Ga2Al2SbAs3 (space group R3m) by DFT-LDA (remark: doubtful: the gap is so narrow that the bands may be inverted) => directionally averaged hole effective mass (harmonic mean) 0.169 m_0
Ge₂CO₂ (space group I4̄m2), sheet, 3 layers thick by r2SCAN+D3(BJ) (remark: doubtful) => directionally averaged hole effective mass (harmonic mean) 0.527 m_0
NaLiZn₃Te₄ (space group P4̄3m) by GGA-PBEsol => directionally averaged hole effective mass (harmonic mean) 0.246 m_0, Hill-averaged shear modulus GH 16.71 GPa, modulus of elasticity (Hill average) 43.30 GPa, C11 54.82 GPa, C12 25.42 GPa, C44 18.21 GPa
In₂ScAlN₄ (space group P2/m) by GGA-PBE => directionally averaged hole effective mass (harmonic mean) 0.464 m_0, Hill-averaged shear modulus GH 106.3 GPa, modulus of elasticity (Hill average) 268.0 GPa, frequency of the highest optical mode at Γ in the computed cell 617.4 cm^-1, ν (Hill average) 0.260, longitudinal sound velocity vl (polycrystalline) 7.146 km s⁻¹
SnGeSc₄Te₈ (space group C222) by AM05 (remark: doubtful: the gap is so narrow that the bands may be inverted) => directionally averaged hole effective mass (harmonic mean) 0.485 m_0
HfSnGe₄Si₂O₁₆ (space group C2/m) by GGA-PBE => directionally averaged hole effective mass (harmonic mean) 1.573 m_0
SiSSe (space group P3m1) by DFT-LDA => directionally averaged hole effective mass (harmonic mean) 0.513 m_0
barium metagermanate (space group P6₃/mmc) by GGA-PBEsol => directionally averaged hole effective mass (harmonic mean) 2.321 m_0
BiSbTe₃ (space group R3m), sheet, 1-layer slab by PBE+D3 => directionally averaged hole effective mass (harmonic mean) 0.343 m_0
Ti₂GeO₆ (space group C2) by GGA-PBEsol (remark: doubtful) => directionally averaged hole effective mass (harmonic mean) 2.748 m_0
La₂LuScO₆ (space group P3m1) by GGA-PBE (remark: doubtful) => directionally averaged hole effective mass (harmonic mean) 2.267 m_0
HfZr₃O₄S₂Te₂ (space group P1) by DFT-LDA => directionally averaged hole effective mass (harmonic mean) 0.622 m_0, enthalpy of mixing ΔH_mix from the P21 end members Zr₂O₂STe and Hf₂O₂STe -0.831 meV per atom
Cs₂Ga₂Cl₃F₃ (space group R3m) by GGA-PBE => directionally averaged hole effective mass (harmonic mean) 1.661 m_0
Ga₄SSe₃ (space group Cm) by PBE+D3(BJ) => directionally averaged hole effective mass (harmonic mean) 0.261 m_0
SrPbHf₂Si₆O₁₈ (space group P312) by LAK => directionally averaged hole effective mass (harmonic mean) 1.982 m_0
CdI2-type stannic selenide, sheet, 2 layers thick by r2SCAN+rVV10 => directionally averaged hole effective mass (harmonic mean) 0.328 m_0
Cu₃VSeS₃ (space group R3m) by GGA-PBEsol => directionally averaged hole effective mass (harmonic mean) 0.632 m_0, enthalpy of mixing ΔH_mix from the P4̄3m end members Cu₃VSe₄ and Cu₃VS₄ -2.308 meV per atom
MgZnSiGeO6 (space group R3) by DFT-LDA => directionally averaged hole effective mass (harmonic mean) 3.140 m_0
GaAlO₃ (space group R32) by GGA-PBEsol => directionally averaged hole effective mass (harmonic mean) 1.524 m_0
SnGeSi₂O₈ (space group P3) by DFT-LDA (remark: doubtful) => directionally averaged hole effective mass (harmonic mean) 2.947 m_0
Pb2SO5 (space group C2/m) by PW91 => directionally averaged hole effective mass (harmonic mean) 2.124 m_0
Hf₂SSe₃ (space group Pm), sheet, 1-layer slab by GLLB-SC => directionally averaged hole effective mass (harmonic mean) 0.230 m_0
GaBAs₂ (space group P4̄m2) by GGA-PBE => directionally averaged hole effective mass (harmonic mean) 0.145 m_0
anhydrous magnesium chloride (space group Pna2₁) by r2SCAN meta-GGA (remark: doubtful) => directionally averaged hole effective mass (harmonic mean) 4.908 m_0